Simulation summary

## HfSn₃O₈ (P4̄m2)
HSE06 hybrid DFT results
calculated bandgap energy: 4.00 eV